Formula, Case, Functional, Result
bare AlN(10-10) surface, "recoil ejection of Al from the surface, kick along the outward normal to the Al atom, which has 3 Al-N bonds to the surface and lies 0.21 Å below the highest atom, 0.93 nm² cell at 0 K, one trajectory after a recoil of 13.92 eV", r2SCAN molecular dynamics, restoring force on Al at 54.19 fs 1.67 eV/Å; restoring force on Al at 67.59 fs 1.21 eV/Å; restoring force on Al at 83.06 fs 0.60 eV/Å
clean (111)-oriented aluminum surface, "recoil ejection of Al from the surface, kick along the outward normal to the Al atom, which has 9 Al-Al bonds to the surface and is outermost, 0.83 nm² cell at 0 K, one trajectory after a recoil of 4.55 eV", r2SCAN molecular dynamics, restoring force on Al at 9.26 fs 0.78 eV/Å; restoring force on Al at 19.23 fs 0.92 eV/Å; restoring force on Al at 28.04 fs 1.04 eV/Å; restoring force on Al at 39.44 fs 1.13 eV/Å; restoring force on Al at 52.13 fs 1.21 eV/Å; restoring force on Al at 64.18 fs 1.14 eV/Å
bare NiAl(110) surface, "recoil ejection of Al from the surface, kick along the outward normal to the Al atom, which has 6 Al-Ni and 4 Al-Al bonds to the surface and is outermost, 0.92 nm² cell at 0 K, one trajectory after a recoil of 6.623 eV", r2SCAN molecular dynamics, restoring force on Al at 7.91 fs 1.41 eV/Å; restoring force on Al at 16.28 fs 2.05 eV/Å; restoring force on Al at 23.92 fs 2.13 eV/Å; restoring force on Al at 34.25 fs 1.69 eV/Å; restoring force on Al at 46.12 fs 1.29 eV/Å; restoring force on Al at 57.36 fs 1.12 eV/Å
bare α-Al2O3(0001), "recoil ejection of Al from the surface, kick along the outward normal to the Al atom, which has 6 Al-O bonds to the surface and lies 1.01 Å below the highest atom, 1.37 nm² cell at 0 K, one trajectory after a recoil of 25.2 eV", r2SCAN molecular dynamics, restoring force on Al at 89.08 fs 0.66 eV/Å